zinc-blende InP, H interstitial complexed with B substituting for In (H_i–B_In), charge 0, spin 1/2, about C3v symmetry, nucleus: In with 4 P at 2.55 to 2.56 Å, 6.29 Å from the atom with the most spin, mean of 3 alike
functional: DD-PBE0 on HSE06 geometries
remark: this charge is never the stable one; the isotropic part lacks core polarization
isotropic hyperfine coupling constant a_iso for ¹¹⁵In: 31.9 MHz
anisotropic ¹¹⁵In hyperfine interaction constant b (A∥ = a + 2b): 3.16 MHz

bixbyite In2O3, H interstitial complexed with C substituting for O (H_i–C_O), charge 0, spin 1/2, about C1 symmetry, nucleus: In with 5 O at 2.14 to 2.26 Å and 1 C at 2.20 Å, 2.2 Å from the atom with the most spin
functional: PBEsol on HSE06 geometries
remark: this charge is never the stable one; the isotropic part lacks core polarization
isotropic hyperfine coupling constant a_iso for ¹¹⁵In: -93.1 MHz
anisotropic ¹¹⁵In hyperfine interaction constant b (A∥ = a + 2b): 10.4 MHz

indium gallium zinc oxide in No. 10, Tc-for-Ga substitution, Ga and Zn ordered in rows, charge +1, spin 3/2, about Cs symmetry, nucleus: In with 6 O at 2.15 to 2.32 Å, 3.72 Å from the atom with the most spin
functional: PBEsol on HSE06 geometries
remark: the isotropic part lacks core polarization
isotropic hyperfine coupling constant a_iso for ¹¹⁵In: 23.8 MHz
anisotropic ¹¹⁵In hyperfine interaction constant b (A∥ = a + 2b): 1.47 MHz

diamond (C), substitutional In impurity (In_C), charge 0, spin 1/2, about C3v symmetry, nucleus: In with 12 C at 1.89 to 2.61 Å, part of the defect, 1.95 Å from the atom with the most spin
functional: r2SCAN on HSE06 geometries
remark: the isotropic part lacks core polarization
isotropic hyperfine coupling constant a_iso for ¹¹⁵In: -321 MHz
anisotropic ¹¹⁵In hyperfine interaction constant b (A∥ = a + 2b): 137 MHz

monoclinic HfO2 in #14, Zr substituting for Hf complexed with In substituting for Hf (Zr_Hf–In_Hf), charge 0, spin 1/2, about C1 symmetry, nucleus: In with 7 O at 2.09 to 2.49 Å, part of the defect, 2.49 Å from the atom with the most spin
functional: DD-PBE0 on HSE06 geometries
remark: the isotropic part lacks core polarization
isotropic hyperfine coupling constant a_iso for ¹¹⁵In: -124 MHz
anisotropic ¹¹⁵In hyperfine interaction constant b (A∥ = a + 2b): 2.75 MHz

β-Ga2O3 in #12, Ga monovacancy complexed with In substituting for Ga (V_Ga–In_Ga), charge -1, spin 1, on the Ga site with 4 O at a mean 1.84 Å and the Ga site with 6 O at a mean 2.00 Å, about Cs symmetry, nucleus: In with 6 O at 2.08 to 2.23 Å, part of the defect, 3.51 Å from the atom with the most spin
functional: r2SCAN on HSE06 geometries
remark: the isotropic part lacks core polarization
isotropic hyperfine coupling constant a_iso for ¹¹⁵In: -0.57 MHz
anisotropic ¹¹⁵In hyperfine interaction constant b (A∥ = a + 2b): 0.16 MHz

cassiterite (SnO2), In substituting for Sn complexed with Ga substituting for Sn (In_Sn–Ga_Sn), charge -1, spin 1/2, about Cs symmetry, nucleus: In with 6 O at 2.11 to 2.28 Å, part of the defect, 2.28 Å from the atom with the most spin
functional: DD-PBE0 on HSE06 geometries
remark: the isotropic part lacks core polarization
isotropic hyperfine coupling constant a_iso for ¹¹⁵In: -53.6 MHz
anisotropic ¹¹⁵In hyperfine interaction constant b (A∥ = a + 2b): -2.02 MHz